First-principles data

At the optB88-vdW//rev-vdW-DF2 level, the reaction NH3* + Cl* → NH2* + HCl* on Mo(321) precovered with 7.2 Cl per nm² (1.11 nm² cell) (remark: the same calculation in rev-vdW-DF2 missed its lab check on clean surfaces' barriers; the barrier may be too high, as the path starts above the reactants' lowest state; the layer rearranges into a higher form than its reference, and a lower one may exist; it binds differently on the clean surface) shows a TS energy shift, covered minus clean surface, gas-referenced of 0.54 eV. According to optB88-vdW//rev-vdW-DF2, the reaction of adsorbed Si2H6 with adsorbed chlorine to form adsorbed SiH3SiH2 and adsorbed HCl on Co/Si-terminated CoSi(100) carrying 8.5 preadsorbed Cl atoms per nm² (1.17 nm² cell) (remark: the same calculation in rev-vdW-DF2 missed its lab check on clean surfaces' barriers; the surface itself rearranges; the layer rearranges into a higher form than its reference, and a lower one may exist; it binds differently on the clean surface) has a TS energy shift, covered minus clean surface, gas-referenced of 4.22 eV. According to optB88-vdW//rev-vdW-DF2, the reaction CH3OH* → CH3* + OH* on Ir(111) precovered with 3.1 acac per nm² (1.61 nm² cell, acac: acetylacetonate) (remark: the same calculation in rev-vdW-DF2 missed its lab check on clean surfaces' barriers; the layer has a lower arrangement that the search missed; the search may have missed a lower arrangement of the layer; only an estimate, as no saddle converged; it binds differently on the clean surface; the clean surface's cell may differ in width) has a TS energy shift, covered minus clean surface, gas-referenced of -0.23 eV. According to r2SCAN+rVV10//rev-vdW-DF2, the reaction Rh(C2H4)2(Cp)* → Rh(cyclo[CCHCHCHCH])(C2H4)2* + H* on Rh(211) precovered with 1.7 (Cp) per nm² (1.78 nm² cell) (remark: the same calculation in rev-vdW-DF2 missed its lab check on clean surfaces' barriers; the layer rearranges into a higher form than its reference, and a lower one may exist; the search may have missed a lower arrangement of the layer; the clean surface was searched harder than the layer; the slab's lower magnetic state isn't used; the clean surface's value is doubtful) has a TS energy shift, covered minus clean surface, gas-referenced of 0.53 eV. According to RPBE//rev-vdW-DF2, the reaction SiH3N(CH3)2* → SiH2N(CH3)2* + H* on Si-terminated C54-TiSi2(111) precovered with 13.2 F per nm² (1.36 nm² cell) (remark: the layer has a lower arrangement that the search missed; the barrier may be too high, as the path starts above the reactants' lowest state; the surface itself rearranges; counts from the reactant's rearranged layer; the top may be too high, as its layer is in a higher form than the reactant's; the search may have missed a lower arrangement of the layer; may include a further rebuilding of the surface; the layer is metastable; the clean surface's value is doubtful) has a TS energy shift, covered minus clean surface, gas-referenced of 0.78 eV. According to rev-vdW-DF2, the reaction NH3* + F* → NH2* + HF* on Ru(0001) precovered with 11.8 F per nm² (1.02 nm² cell) (remark: this method missed its lab check on clean surfaces' barriers; it binds differently on the clean surface) has a TS energy shift, covered minus clean surface, gas-referenced of 0.73 eV. At the RPBE//rev-vdW-DF2 level, the reaction Al(N(CH3)2)3* → Al(N(CH3)2)2* + N(CH3)2* on Al/Ni-terminated NiAl(110) precovered with 8.5 CO per nm² (1.64 nm² cell) (remark: the surface itself rearranges; it binds differently on the clean surface) shows a TS energy shift, covered minus clean surface, gas-referenced of 2.79 eV. According to rev-vdW-DF2, the reaction Cu(P(CH3)3)(Cp)* → Cu(P(CH3)3)* + (Cp)* on Al-terminated θ-CuAl2(001) precovered with 16.4 H per nm² (1.83 nm² cell) (remark: this method missed its lab check on clean surfaces' barriers; the saddle has no imaginary mode on a rigid slab; the surface itself rearranges; may include a further rebuilding of the surface) has a TS energy shift, covered minus clean surface, gas-referenced of 1.12 eV. According to r2SCAN+rVV10//rev-vdW-DF2, the SiHCl3* → SiCl3* + H* step on CsCl-type RuSi(110) with Ru/Si termination and a PF3 precoverage of 3.1 nm⁻² (0.97 nm² cell) (remark: the same calculation in rev-vdW-DF2 missed its lab check on clean surfaces' barriers; the clean surface's value is doubtful) has a TS energy shift, covered minus clean surface, gas-referenced of 0.12 eV. According to r2SCAN+rVV10//rev-vdW-DF2, the reaction SiH3CH3* → CH3* + SiH3* on Si-terminated CoSi2(111) precovered with 1.3 iPr-amd per nm² (1.49 nm² cell, iPr-amd: N,N'-diisopropylacetamidinate) (remark: the same calculation in rev-vdW-DF2 missed its lab check on clean surfaces' barriers; the clean surface's cell may differ in width; it binds differently on the clean surface) has a TS energy shift, covered minus clean surface, gas-referenced of 0.06 eV. According to optB88-vdW//rev-vdW-DF2, the reaction HCl* → Cl* + H* on Ni-terminated δ-Ni2Si(100) (axes b < a < c) precovered with 2.9 PF3 per nm² (1.05 nm² cell) (remark: the same calculation in rev-vdW-DF2 missed its lab check on clean surfaces' barriers; the clean surface's value is doubtful) has a TS energy shift, covered minus clean surface, gas-referenced of -0.01 eV.